r2SCAN+rVV10 gives Sn2SrCs3Br9 (space group P-3m1, no. 164) a n(Cs 5p) per atom summed over filled states of 6.0, a cesium 5p band centre (filled states only, valence band top at zero) of -8.67 eV, a n(Sn 5s) per atom summed over filled states of 1.9, a tin 5s band centre (filled states only, valence band top at zero) of -5.47 eV, a n(Sn 5p) per atom summed over filled states of 1.5 and a n(Br 4p) per atom summed over filled states of 5.6.
r²SCAN gives Ni5Mn (space group Cmmm, no. 65) a volume magnetization μ0M of 1.24 T and an electron spin polarisation at εF of -50 %.
r2SCAN+U gives VRb3F6 (space group C2/m, no. 12) a nearest-neighbour V–F distance of 1.95 angstrom and a nearest-neighbour Rb–F distance of 2.68 angstrom.
r²SCAN gives FeIr5In4 (space group P4/mmm) an elastic stiffness constant C11 of 307 GPa, an elastic stiffness constant C12 of 120 GPa, an elastic stiffness constant C13 of 189 GPa, an elastic stiffness constant C33 of 243 GPa, an elastic stiffness constant C44 of 93.7 GPa and an elastic stiffness constant C66 of 83.4 GPa.
r²SCAN predicts that Ga12RhCa2 (space group P4/mmm, no. 123) has a heat of formation of -0.39 eV per atom.
r2SCAN+rVV10 gives C15H8Br2N2 (space group P-1, no. 2) an atomic volume of 12.0 Å^3/atom.
r²SCAN gives La2ZnScS5 (space group Cmc21) an incompressibility of 78 GPa.
r²SCAN gives GaRu (space group C2/m, no. 12) an abs. cross section per particle volume (small sphere in water, 400–700 nm) of 13 μm²/μm³ and an abs. cross section per particle volume (small sphere in water, 700–1350 nm) of 3.7 μm²/μm³.
r²SCAN gives Ru3NiCr (space group P21/m, no. 11) a DOS(EF) of 0.68 per eV per atom.
r2SCAN+rVV10 predicts that TlPbInBr6 (space group P-31c) has an energy above the ground-state hull of 47 meV/atom, an atomisation energy per atom of 2.87 eV per atom, a mass per unit volume of 5.19 g/cc and a heat of formation with spin-orbit effects included of -0.925 eV per atom.
r²SCAN predicts that ZnNi2La2 (space group Immm, no. 71) has a DOS(EF) of 0.77 per eV per atom.
r2SCAN+U gives RbPuCl6 (space group P-31c) a Pu-projected spin moment magnitude from a calculation with spin-orbit coupling of 3.06 μB.